When Te substituting for As (site 2 of 3) in In3GaSbAs3 [Pmm2] (under +1% of biaxial strain in the (001) plane ({001} on the underlying tetragonal axes), 8.33% Te) is calculated with DFT (PBEsol), the a is 4.340 angstrom, the unit-cell parameter b is 4.367 angstrom, the length of lattice vector c is 12.20 angstrom, the avg. dopant–NN distance (4 neighbors) is 2.828 angstrom and the atomic volume change ΔΩ/Ω_0 is 1.405 %.

Experimentally, ZrSiO4 (I41/amd) has a = 6.6, c = 5.98 Å (zircon) and a density of 4500 kg/m³ (zircon). When zircon (ZrSiO₄) is calculated with DFT-LDA, the a is 6.564 angstrom, the length of lattice vector c is 5.938 angstrom, the crystallographic density D_x is 4.759 g cm⁻³, the mean nearest-neighbor separation is 1.701 angstrom and the average distance between Zr and its 8 nearest neighbours is 2.180 angstrom.